At the RPBE//r2SCAN+rVV10 level, the etch step (*CH2)SiF3 + H2O(g) → *CH3 + SiF3(OH)(g) (H2O breaking the last Si-C back bond) on α-cristobalite SiO$_{2}$(101) surface with 4.9 single silanols/nm² (1.63 nm² cell) (remark: not checked against measurements) shows an energy change on adsorption of the intact reactant (negative if bound) of -0.28 eV, a reaction energy from separated reactants to separated products of -0.89 eV, a ΔE$_{rxn}$ (separated reactants → separated products, best site found) of -0.92 eV, a ΔE$_{rxn}$ from isolated reactants to adsorbed products (before desorption) of -1.09 eV and an E$_{des}$ of the gaseous product of 0.20 eV.
According to HSE06-D3(BJ)//r2SCAN+rVV10 with a ωB97M-V cluster correction, the reaction AsH2C(CH3)3(g) → AsHC(CH3)3* + H* (dissociative adsorption) at the two atoms of one dimer (bare Ge and bare Ge) on otherwise Cl-covered Ge(001) with a (2×1) reconstruction (2.56 nm² cell) (remark: not checked against measurements) has an energy of adsorption before reaction, with negative values for bound states of -1.99 eV and a reaction energy from separated reactants to product of -2.00 eV.
According to r2SCAN+rVV10, the ligand transfer F* + BBr3 → Br* + BFBr2, which hands Br to a top Hf atom (originally bonded to 5 F and 1 O) on amorphous HfO$_{2}$ film surface carrying 6.7 fluorine atoms per nm² (1.19 nm² cell) (remark: not checked against measurements; one patch of a glass that a learned potential made; the surface is metastable, as it has a lower form) has an energy of adsorption before the reaction step (negative if bound) of -1.32 eV, a reaction energy from the separated reactants to the separated products of -0.44 eV, an energy of reaction from the isolated reactants to the adsorbed products, without desorption of -0.65 eV and an E$_{des}$(product) of 0.20 eV.